Calculated properties

[G0W0@ωB97X-D3(BJ)//ωB97X-D3(BJ)] gaseous SnCl3(NCO), name: trichloro(isocyanato)tin (remark: not checked against measurements): negative of the energy of occupied level 8 relative to vacuum, counted from the highest, degenerate levels grouped = 17.8 eV, negative of the energy of occupied level 9 relative to vacuum, counted from the highest, degenerate levels grouped = 19.3 eV, negative of the energy of occupied level 10 relative to vacuum, counted from the highest, degenerate levels grouped = 25.6 eV, negative of the energy of occupied level 11 relative to vacuum, counted from the highest, degenerate levels grouped = 26.3 eV, negative of the energy of occupied level 12 relative to vacuum, counted from the highest, degenerate levels grouped = 29.3 eV, negative of the energy of occupied level 13 relative to vacuum, counted from the highest, degenerate levels grouped = 34.5 eV
[G0W0@ωB97X-D3(BJ)//ωB97X-D3(BJ)] gaseous Al(SH)3, name: tris(sulfanyl)aluminium (remark: not checked against measurements): negative of the energy of occupied level 8 relative to vacuum, counted from the highest, degenerate levels grouped = 23.0 eV
[G0W0@ωB97X-D3(BJ)//ωB97X-D3(BJ)] gaseous Zn(OtBu)2, name: bis(tert-butoxo)zinc (remark: not checked against measurements): negative of the energy of occupied level 8 relative to vacuum, counted from the highest, degenerate levels grouped = 14.0 eV, negative of the energy of occupied level 9 relative to vacuum, counted from the highest, degenerate levels grouped = 14.1 eV, negative of the energy of occupied level 10 relative to vacuum, counted from the highest, degenerate levels grouped = 15.2 eV, negative of the energy of occupied level 11 relative to vacuum, counted from the highest, degenerate levels grouped = 15.3 eV, negative of the energy of occupied level 12 relative to vacuum, counted from the highest, degenerate levels grouped = 15.4 eV, negative of the energy of occupied level 13 relative to vacuum, counted from the highest, degenerate levels grouped = 15.6 eV
[G0W0@ωB97X-D3(BJ)//ωB97X-D3(BJ)] gaseous SnH2(NCMe), name: (acetonitrile)dihydridotin (remark: not checked against measurements): negative of the energy of occupied level 8 relative to vacuum, counted from the highest, degenerate levels grouped = 18.5 eV, negative of the energy of occupied level 9 relative to vacuum, counted from the highest, degenerate levels grouped = 26.0 eV, negative of the energy of occupied level 10 relative to vacuum, counted from the highest, degenerate levels grouped = 29.9 eV
[G0W0@ωB97X-D3(BJ)//ωB97X-D3(BJ)] gaseous GaF3(PMe3), name: trifluoro(trimethylphosphine)gallium (remark: not checked against measurements): negative of the energy of occupied level 8 relative to vacuum, counted from the highest, degenerate levels grouped = 16.0 eV, negative of the energy of occupied level 9 relative to vacuum, counted from the highest, degenerate levels grouped = 16.3 eV, negative of the energy of occupied level 10 relative to vacuum, counted from the highest, degenerate levels grouped = 16.9 eV, negative of the energy of occupied level 11 relative to vacuum, counted from the highest, degenerate levels grouped = 19.4 eV, negative of the energy of occupied level 12 relative to vacuum, counted from the highest, degenerate levels grouped = 23.9 eV, negative of the energy of occupied level 13 relative to vacuum, counted from the highest, degenerate levels grouped = 25.9 eV
[G0W0@ωB97X-D3(BJ)//ωB97X-D3(BJ)] gaseous GaF3(SMe2), name: (dimethyl sulfide)trifluorogallium (remark: not checked against measurements): negative of the energy of occupied level 8 relative to vacuum, counted from the highest, degenerate levels grouped = 14.9 eV, negative of the energy of occupied level 9 relative to vacuum, counted from the highest, degenerate levels grouped = 15.8 eV, negative of the energy of occupied level 10 relative to vacuum, counted from the highest, degenerate levels grouped = 16.2 eV, negative of the energy of occupied level 11 relative to vacuum, counted from the highest, degenerate levels grouped = 16.4 eV, negative of the energy of occupied level 12 relative to vacuum, counted from the highest, degenerate levels grouped = 16.8 eV, negative of the energy of occupied level 13 relative to vacuum, counted from the highest, degenerate levels grouped = 17.3 eV
[G0W0@ωB97X-D3(BJ)//ωB97X-D3(BJ)] gaseous Te(NHMe)2, name: bis(methylamido)tellurium (remark: not checked against measurements): negative of the energy of occupied level 8 relative to vacuum, counted from the highest, degenerate levels grouped = 14.6 eV, negative of the energy of occupied level 9 relative to vacuum, counted from the highest, degenerate levels grouped = 15.1 eV, negative of the energy of occupied level 10 relative to vacuum, counted from the highest, degenerate levels grouped = 16.1 eV, negative of the energy of occupied level 11 relative to vacuum, counted from the highest, degenerate levels grouped = 19.2 eV, negative of the energy of occupied level 12 relative to vacuum, counted from the highest, degenerate levels grouped = 21.6 eV, negative of the energy of occupied level 13 relative to vacuum, counted from the highest, degenerate levels grouped = 22.0 eV
[G0W0@ωB97X-D3(BJ)//ωB97X-D3(BJ)] gaseous InMe2(OPh), name: dimethyl(phenoxo)indium (remark: not checked against measurements): negative of the energy of occupied level 8 relative to vacuum, counted from the highest, degenerate levels grouped = 13.4 eV, negative of the energy of occupied level 9 relative to vacuum, counted from the highest, degenerate levels grouped = 14.1 eV, negative of the energy of occupied level 10 relative to vacuum, counted from the highest, degenerate levels grouped = 14.4 eV, negative of the energy of occupied level 11 relative to vacuum, counted from the highest, degenerate levels grouped = 15.0 eV, negative of the energy of occupied level 12 relative to vacuum, counted from the highest, degenerate levels grouped = 15.6 eV, negative of the energy of occupied level 13 relative to vacuum, counted from the highest, degenerate levels grouped = 16.7 eV
[G0W0@ωB97X-D3(BJ)//ωB97X-D3(BJ)] gaseous MgCp(tBu), name: (tert-butyl)(cyclopentadienyl)magnesium (remark: not checked against measurements): negative of the energy of occupied level 8 relative to vacuum, counted from the highest, degenerate levels grouped = 13.8 eV, negative of the energy of occupied level 9 relative to vacuum, counted from the highest, degenerate levels grouped = 14.5 eV, negative of the energy of occupied level 10 relative to vacuum, counted from the highest, degenerate levels grouped = 14.9 eV, negative of the energy of occupied level 11 relative to vacuum, counted from the highest, degenerate levels grouped = 17.3 eV, negative of the energy of occupied level 12 relative to vacuum, counted from the highest, degenerate levels grouped = 17.6 eV, negative of the energy of occupied level 13 relative to vacuum, counted from the highest, degenerate levels grouped = 18.1 eV